First-principles data

Q: What does r2SCAN+rVV10 with PBEsol's Born charges and ε∞ give for the 8-formula-unit BaTiO₃ perovskite supercell with 1 Si substituted for Ti (stress-free, space group Cm, pseudocubic axes a ≤ b ≤ c, single domain at 0 K and fixed strain) (remark: this method missed its lab check; functionals give different forms of the perovskite cell; functionals disagree over twofold along one direction; functionals disagree on how polar it is; the cell is polar, so this may be a frozen ferroelectric's response)?
A: The intermediate principal static dielectric constant is 30.0 and the static dielectric constant κ along the highest-permittivity principal axis is 66.0.